Simulation summary

HSE06 gives F substituting for O in NiC4N2H8O4 in C2/m (1 in 8) (remark: doubtful) a calculated widest gap near the Fermi level of 2.208 eV.
DD-RSH-CAM gives As substituting for O (4-fold site) in orthorhombic CaZrO3 in Pnma (1 in 24) (remark: doubtful) a calculated widest gap near the Fermi level of 2.426 eV.